Calculated properties

formula & space group & system & functional & remark & result \\
\hline
trigonal KNaTeBr$_6$ & P312 & neutral point defect V$_\text{Br}$, 27-atom simulation cell & HSE & doubtful & calculated widest gap near the Fermi level 1.581 eV \\
tetragonal ordered In$_{0.25}$Ga$_{0.5}$Al$_{0.25}$Sb & P$\bar{4}$m2 & neutral point defect V$_\text{Ga}$, 32-atom simulation cell & HSE & - & calculated widest gap near the Fermi level 0.511 eV; calculated gap between filled and empty levels 0.000 eV \\
monoclinic ordered In$_{0.5}$Ga$_{0.5}$S$_{0.5}$Te$_{0.5}$ & Pm & neutral point defect V$_\text{S}$ (next to 1 Ga and 2 In), 32-atom simulation cell & GGA-PBEsol & - & calculated widest gap near the Fermi level 0.431 eV; calculated gap between filled and empty levels 0.431 eV \\
monoclinic Ba$_7$Sb$_4$O & C2/m & neutral point defect V$_\text{Sb}$ (7-fold site), 36-atom simulation cell & DD-RSH-CAM & - & calculated widest gap near the Fermi level 0.628 eV; net spin moment of the cell 1 μB; largest spin moment on one atom 0.034 μB \\
monoclinic Mg$_3$Cd$_2$Zn$_2$O$_7$ & Cm & neutral point defect V$_\text{Zn}$ (site 1 of 2), 42-atom simulation cell & GGA-PBEsol & - & calculated widest gap near the Fermi level 0.928 eV; calculated gap between filled and empty levels 0.000 eV \\
Rb2ZnAsH & P21/m & neutral Rb vacancy (17-fold site), 30-atom cell & r2SCAN0 & doubtful: a hybrid seldom loses a moment, so this one has probably kept a false state from its start & calculated widest gap near the Fermi level 2.324 eV; calculated gap between filled and empty levels 0.000 eV; net spin moment of the cell 0.000 μB; largest spin moment on one atom 0.111 μB \\
ZnAl2Te4 & I-4 & - & HSE & - & calculated widest gap near the Fermi level 2.547 eV; calculated gap between filled and empty levels 2.547 eV \\
monoclinic CaV$_2$O$_6$ & C2/m & - & HSE & - & calculated widest gap near the Fermi level 4.588 eV; calculated gap between filled and empty levels 4.588 eV \\